1. Nb2Cs3Cl9 [No. 194]: r²SCAN+rVV10 gap slope with pressure -32.1 meV/GPa, calculated gap slope with log volume 0.55 eV, calculated least direct gap slope with log volume 0.43 eV, log moment slope with log volume 0.08, hydrostatic bulk modulus 17.0 GPa
2. CuSr2O4 [No. 139]: r²SCAN permittivity at 633 nm (ε1) 0.02, permittivity at 633 nm (ε2) 5.7
3. Ga7Zn2Y3 [No. 65]: r²SCAN bulk modulus 80 GPa
4. Ir2BaSi2 [No. 14]: r²SCAN states at the Fermi level per eV per atom of its element (Ba 5d) 0.32, states at the Fermi level per eV per atom of its element (Ir 5d) 0.28, states at the Fermi level per eV per atom of its element (Si 3p) 0.20
5. TiNbCr4 [F-43m]: r²SCAN mean Bader basin volume (Ti) 10.2 Å³, mean Bader basin volume (Nb) 15.3 Å³, mean Bader basin volume (Cr) 13.9 Å³
6. AlCuPtRh [No. 216]: r²SCAN calculated band gap with spin-orbit coupling 0.00 eV
7. BaCoSi2 [R-3m]: r²SCAN volume 20.2 Å³ per atom
8. K2Cu3Se4O12 [No. 2]: r²SCAN shifted to the HSE06 gap refractive index at long wavelengths 1.83, electronic permittivity 3.37, refractive index at 589 nm 1.88, birefringence at long wavelengths 0.142, birefringence at 589 nm 0.169, Abbe number 27
9. MoCd2NaF8 [No. 65]: r²SCAN+U site moments (Mo) 1.76 μB
10. InY14La [No. 38]: r²SCAN states at the Fermi level 0.89 per eV per atom
11. Zn3Sc2Y [No. 123]: r²SCAN resistivity times mean free path along worst axis 14.6 ×10⁻¹⁶ Ω m²
12. CrSrLi2N3 [No. 61]: r²SCAN nearest neighbours (Cr–N) 1.69 Å, nearest neighbours (Li–N) 1.97 Å, nearest neighbours (Sr–N) 2.55 Å